Calculated properties

When SrGeSb2O8 (C2/m) is calculated with r²SCAN, the me* is 0.39 mₑ.

We ran PET-OMat-S (machine-learned potential) on Hg₂PbSTe₂ (Imm2) (remark: without LO-TO splitting) and found that its highest-frequency Γ mode without LO–TO splitting is 188 cm-1.

We ran LDA on cesium orthotitanate (C2/m) (remark: doubtful) and found that its hole eff. mass (directional harmonic avg.) is 5.478 mₑ.

When Al₃NiPt₂Zr₂Hf (Cm) is calculated with r²SCAN, the N(E) within ~0.4 eV of EF is 0.412 states/eV per atom.

We ran GGA-PBEsol on InNbZrC (P3̄m1) and found that its c33 is 257.2 GPa, its c44 is 97.63 GPa, its νH is 0.229, its polycrystalline longitudinal sound velocity is 6.020 km s⁻¹, its transverse acoustic velocity vT in polycrystalline form is 3.570 km s⁻¹ and its Debye temperature from elastic constants is 461.0 K.

We ran MACE-MPA-0 (machine-learned potential) on Al₆Ga₂N₆AsP (Cm) and found that its average volume per atom is 13.2 Å3/atom.

When CdH12TeO9 (R3) is calculated with HSE, the calculated bandgap energy is 5.73 eV.

When Al₃CuCo₂ (P4/mmm) (biaxially strained by -0.75% in the (100) plane) is calculated with AM05, the average volume per atom is 11.7 Å3/atom.